SiMe4 adsorbed on bare GaN(10-10), coverage 1.01 per nm², intact by r2SCAN+rVV10 → smallest interatomic distance between non-bonded adsorbate C and surface Ga atoms 2.79 Å, largest change in C-H bond length on adsorption 0.011 Å
MgZn7Se8 (space group F-43m), interstitial Fe, an ordered alloy by HSE → distance between Fe and its nearest neighbor Se in the +2 charge state 2.44 Å, distance between Fe and its nearest neighbor Se in the +1 charge state 2.38 Å
initially bare rutile GeO2(110), after replacing 2.8 O per nm² by 2 Br each, removal of one surface atom as GeBr4(g), 1.07 nm² cell by RPBE//r2SCAN+rVV10 (remark: not checked against measurements; an upper bound; sensitive to the slab's thickness) → minimum removal energy over the sites sampled, any ligands coming from the surface -1.40 eV
γ-InSe (R3m) doped with Si on 2% of the In sites (3.4×10²⁰ cm⁻³), bulk layered crystal, periodic array of neutral dopants, site beside 3 Se and 1 In (in its layer's lower half, along z), at the undoped r2SCAN+rVV10 lattice, site symmetry 3m, no spin-orbit coupling by r2SCAN on r2SCAN+rVV10 geometries (remark: not checked against measurements; another form is close in energy, and other methods may prefer it; the sampled k-points may miss some valleys) → εF − εc for the undoped host with a jellium background at matched electron concentration 0.724 eV